## intermetallic RuGa2Al (P42/mnm), (111)-oriented surface
DFT-r2SCAN results
surface energy σ: 1.45 J m⁻²

## BC2P (Pna21), (110)-oriented surface
DFT-r2SCAN results
remark: may be polar
surface energy σ: 2.44 J m⁻²

## YGe2Si (Cmcm), (021) surface
r²SCAN+rVV10 results
surface energy σ: 1.12 J m⁻²

## cesium tin telluride (Cs2SnTe4) (C2), (111)-oriented surface
r²SCAN+rVV10 results
remark: perhaps lowered by a distortion
surface energy σ: 0.19 J m⁻²